[r2SCAN+rVV10] free-standing wurtzite (P6_3mc) ZnO(0001) slab with 6 cation layers, 2×2 cell, adsorbates: OH⁻ (positive face) and H⁺ (negative face), coverage 3 per 36 Å² on each face (remark: not checked against measurements; includes the effect of the field from its faces' net charge): excess normal force per unit width per face along the 6.46 Å cell edge (positive in tension) = 2.83 N/m, half the slab's total excess 2D stress perpendicular to the 6.46 Å lattice vector (tensile positive) = 2.83 N/m, absolute excess shear stress per surface along the 6.46 Å lattice vector = 0.00 N/m